{"compound": "OH-terminated α-cristobalite SiO2(101) with 4.9 OH nm⁻² as single silanols", "system": "reaction O-H* + Ge(OMe)4 → O-Ge(OMe)3* + MeOH (first ligand exchange), 1.63 nm² supercell", "method": "rev-vdW-DF2//r²SCAN+rVV10", "remark": "r2SCAN+rVV10 missed its lab check on barriers", "E(TS) − E(adsorbed reactants) [eV]": 0.79, "saddle-point energy relative to the reactant asymptote [eV]": -0.27, "reverse energy barrier from the product state before desorption [eV]": 0.95}
{"compound": "Ir(CH2CHCH2)(CH2CCH2)/IrSi(011) (b < a < c setting, Si-terminated) with 15.3 Si/nm² preadsorbed", "system": "surface cell area 1.57 nm²", "method": "rev-vdW-DF2", "remark": "the surface itself rearranges; the layer is metastable", "Bader charge on the adsorbate (net) [e]": -3.13, "work function change upon adsorption, ΔΦ [eV]": -0.28, "harmonic ν_max of the adsorbate [1/cm]": 3080}
{"compound": "an extra Ir atom in amorphous Sc2O3", "system": "charge -1, Fermi level at mid-gap, mean over cells' lowest sites", "method": "DD-PBE0 on r²SCAN geometries", "remark": "not checked against measurements; a learned potential made the glass", "solution energy relative to an isolated Ir atom [eV]": -2.36}
{"compound": "precursor complex in the gas-phase ligand metathesis of IrH2F4 with SiH4 giving IrH3F3 and SiH3F", "system": "S = 1/2", "method": "ωB97M-V//ωB97X-D3(BJ)", "remark": "not checked against measurements; a species has a lower, rearranged form; strong spin-orbit coupling is left out", "ΔH_298 with respect to the isolated reactants [kJ mol⁻¹]": 22.8}
{"compound": "Ta5N6", "space_group": "P63/mcm", "system": "fluorine trapped by the tantalum vacancy, energetically preferred Ta site, 2 Ta and 4 N in the coordination shell of F", "method": "r²SCAN", "remark": "the real crystal is probably full of vacancies, unlike this ideal one", "ħω_min of the three F normal modes (frozen host) [meV]": 40, "second-lowest of the three local vibrational mode energies of F (host atoms fixed) [meV]": 57, "highest F vibrational frequency ħω in the rigid-lattice approximation [meV]": 76}
{"compound": "amorphous In-Ga-Zn oxide (In:Ga:Zn = 1:4:1)", "system": "O atom (bonded to 1 In and 2 Ga at 1.84 to 2.12 Å), defect-free, quenched sample 5", "method": "r²SCAN with semicore states", "remark": "such values missed their lab check; a learned potential made the glass", "C_Q (e²qQ/h) of ¹⁷O [MHz]": 5.73}
{"compound": "the gas-phase oxidative addition Rh(EtCp) + CH3OH → RhH(CH3O)(EtCp)", "method": "PW6B95-D3(BJ)//ωB97X-D3(BJ)", "remark": "the same calculation in ωB97M-V missed its lab check on activation energies", "ΔH‡ (298 K, singlet path, vs. separated reactants) [kJ mol⁻¹]": 1.8}
{"compound": "HZO (HfZrO4)", "space_group": "Pc", "system": "La(Zr)–Ta(Hf), polar orthorhombic phase, Hf and Zr in alternate (001) planes, charge +1, spin 1/2, about C1 symmetry, nucleus: O with 1 O at 2.07 Å, 1 Hf at 2.08 Å, 1 Zr at 2.12 Å and 1 La at 2.32 Å, with the most spin", "method": "HSE", "remark": "a lower, rearranged state exists", "¹⁷O Fermi contact term [MHz]": -60.5, "uniaxial hyperfine constant b of the oxygen-17 nucleus (A∥ = a + 2b) [MHz]": -86.6, "quadrupolar coupling constant χ of oxygen-17 [MHz]": -9.04, "nuclear quadrupole coupling asymmetry η": 0.39, "site spin magnetisation (Voronoi-cell integration) [electrons]": 0.527, "s-projected spin magnetization within the atom's PAW sphere [electrons]": 0.011}
{"compound": "thermal ALD of Mo2N on Mo/N-terminated β-Mo2N(001) from MoF5, then (CH3)3CNH2", "system": "doses: 10 Pa for 2 s then 100 Pa for 10 s, with 5 s purges", "method": "a mean-field microkinetic model on r²SCAN+rVV10//rev-vdW-DF2 (worse than guessing on published processes)", "remark": "this model missed its lab check; the model lacks some of a nitride's states, so a lack of growth may be false; growth from the precursor alone may be false; no growth of Mo2N, with solid MoF3 favoured; that may be false, as this functional puts deposition too far uphill; the outcome rests on a by-product's vapour pressure, which is very unsure", "net Mo GPC at 300 °C [atoms/nm²]": 0.00, "net N GPC at 300 °C [atoms/nm²]": 0.00}
{"compound": "tetragonal (P42/nmc) HfO2 with Eu on 6.25% of the cation sites and compensating vacancies on 1.56% of the O sites", "system": "stress-free, one quasi-random Hf30Eu2O63 cell", "method": "HSE06 on r²SCAN+rVV10 geometries", "remark": "not checked against measurements; the tetragonal cell is distorted, and is tetragonal only on average; 4f levels left out", "highest occupied level relative to that of the polar Pca2_1 phase, aligned at the anions [eV]": -0.01, "ΔE_C relative to the polar Pca21 phase (aligned at the anions) [eV]": 1.11}
{"compound": "the gas-phase dissociative ionization e⁻ + ZrCl(NMe2)2 → ZrCl(NMe2) + NMe2⁺ (rearranged) + 2 e⁻", "method": "PBE0-D3(BJ)//ωB97X-D3(BJ)", "remark": "not checked against measurements; a ground state's spin is unsure", "thermochemical threshold E_th(0 K) [eV]": 9.80}
{"compound": "the product complex of the gas-phase protolysis Hf(N(CH3)2)4 + HCOOH → Hf(N(CH3)2)3(HCOO) + HN(CH3)2", "system": "singlet", "method": "PBE0-D3(BJ)//ωB97X-D3(BJ)", "remark": "not checked against measurements", "ΔH_298 with respect to the isolated reactants [kJ mol⁻¹]": -172.9}
{"compound": "Ga substituting for one Ti atom at a depth of 4.5 Å in Ti(0001)", "method": "BEEF-vdW on rescaled rev-vdW-DF2 geometries", "remark": "the same calculation in rev-vdW-DF2 missed its lab check on pure metals; magnetic, but relaxed without spin", "substitutional incorporation energy (Ga source: gaseous GaH3 minus 3/2 H2, Ti sink: crystalline Ti) [eV]": -2.46}
{"compound": "one additional La atom in a low-density amorphous SiO2 network", "system": "charge state +1, ground-state site in each structural model, averaged over models", "method": "r²SCAN", "remark": "the glass is a bond-switching model", "Bader charge of La [e]": 2.25, "total magnetic moment [μB]": 0.0}
{"compound": "β-gallium oxide", "space_group": "C2/m", "system": "C(O)–Si(Ga), charge 0, spin 1/2, on the Ga site with 4 O at a mean 1.84 Å and the O site with 3 Ga at a mean 1.87 Å, about C1 symmetry, nucleus: O with 3 Ga at 1.85 to 1.94 Å, 2.97 Å from the atom with the most spin", "method": "HSE", "smallest-magnitude principal value of the ¹⁷O hyperfine tensor [MHz]": -5.82, "¹⁷O A-tensor eigenvalue of intermediate magnitude [MHz]": -5.86, "largest-magnitude principal value of the ¹⁷O hyperfine tensor [MHz]": -18.6, "core contribution to the ¹⁷O Fermi contact term [MHz]": 3.29}
{"compound": "bare tetragonal SrTiO3(001), SrO-ended", "system": "ordered monolayer of the carboxylic acid C9H18O2 (R-COOH → RCOO* + H*, R = octyl, H* on a surface anion), molecules packed at 3.3 per nm², 1 to a cell", "method": "optB88-vdW on rev-vdW-DF2 geometries", "remark": "this kind of calculation missed its lab check; such changes were mostly too negative", "surface-dipole contribution to the work function change on coating (vacuum-level step, no band bending) [eV]": 1.51}
{"compound": "dinickel silicide (Ni2Si)", "space_group": "Pnma", "system": "Bi impurity, Δμ_i ≤ 0 and vacancy E_f ≥ 0 as the only bounds on the rich limits, no limits from other compounds", "method": "r²SCAN", "remark": "this method missed its lab check; this route is in doubt", "Q (V_Ni mechanism, equilibrium, Ni-rich, from the most stable site) [eV]": 5.44, "Si-rich equilibrium activation enthalpy of diffusion via V_Ni, with its most stable site as the zero of energy [eV]": 2.28}
{"compound": "zincblende gallium arsenide", "system": "C(As)–V(Ga), N↑ − N↓ equivalent to 1 μB at q = -1 and 2 μB at q = -2, higher-lying local minimum at q = -1", "method": "DD-r²SCAN", "remark": "may be a broken-symmetry spin state; the pair isn't bound at some charges", "E(−1/−2) - E_VBM [eV]": 0.37, "E_CBM - E(−1/−2) [eV]": 0.98}
{"compound": "4H-SiC (P63mc) with Cd on 6.25% of the C sites (3.0×10²¹ cm⁻³)", "system": "periodic array of neutral dopants, site beside 4 Si (hexagonal), at the undoped r2SCAN lattice, site symmetry 3m, no spin-orbit coupling", "method": "TASK on r²SCAN geometries", "remark": "not checked against measurements; the structure may be peculiar to so small a cell; another form is close in energy, and other methods may prefer it", "mean position of the Cd p level within the conduction band, referenced to E_v [eV]": 3.48, "bottom of the Cd p level in the conduction band (above the valence band edge) [eV]": 2.75, "upper edge of the Cd p band in the conduction band, relative to the VBM [eV]": 4.11, "filling fraction of the Cd p level lying in the CB [%]": 0.0, "share on Cd of the Cd p level in the conduction band [%]": 32}
{"compound": "β-ZrF4(100) slab", "system": "reaction Zr* + 4 F* + 2 Hacnac(g) → Zr vacancy + ZrF2(acnac)2(g) + 2 HF(g) (acnac = 4-iminopent-2-en-2-olate) at a top Zr atom (originally bonded to 6 F), 1.54 nm² surface cell", "method": "HSE06-D3(BJ)//r²SCAN+rVV10", "remark": "r2SCAN+rVV10 missed its lab check on which materials etch", "energy change of the overall reaction per etched atom [eV]": 3.00}
{"compound": "amorphous gallium-zinc oxide (2:1 Ga:Zn)", "system": "Ga atom (bonded to 4 O; 3.97 Å from the defect) at an O vacancy (charge 0; the missing O was bonded to 2 Ga and 1 Zn; nearest metals Ga at 1.2 Å, Ga at 1.5 Å, Zn at 2.7 Å, Ga at 3.5 Å and Zn at 3.6 Å)", "method": "r²SCAN", "remark": "such values missed their lab check; a learned potential made the glass; includes a lasting rearrangement of the glass", "nuclear quadrupole coupling constant C_Q of ⁷¹Ga [MHz]": -17.8, "asymmetry parameter of the nuclear quadrupole interaction": 0.49}
{"compound": "O vacancy with 2 N in place of 2 O beside it near the interface of orthorhombic HfO2(100) on amorphous SiO2", "system": "in orthorhombic HfO2, 0.7 Å from interface 1", "method": "HSE", "remark": "one site in one model; the defect moves or rebonds away from this site; includes a wider rearrangement of the stack; this method missed its lab check", "(0/-2) charge transition level above the VBM of orthorhombic HfO2 [eV]": 5.42}
{"compound": "clean Cu(100)", "system": "ordered monolayer of the phosphonic acid C6H2F5O3P (R-PO(OH)2 → RPO3H* + ½ H2, R = pentafluorophenyl), molecules packed at 3.16 per nm², 2 to a cell", "method": "optB88-vdW on rev-vdW-DF2 geometries", "remark": "not checked against measurements", "monolayer formation energy per molecule from the uncoated substrate and the vapor (negative values favorable) [eV]": -2.25}
{"compound": "interstitial O near the a-La2O3/a-SiO2 interface", "system": "at a depth of 5.3 Å in amorphous La2O3 from interface 1, bonded to 3 La + 1 O for q = +2 and to 4 La for q = -2", "method": "HSE", "remark": "one site in one model; shallow levels aren't counted; includes a wider rearrangement of the stack; the defect moves or rebonds away from this site", "preferred charge state for a Fermi level at the valence band top of amorphous La2O3 [e]": 2, "thermodynamically stable charge state for E_F at the a-La2O3 CBM [e]": -2}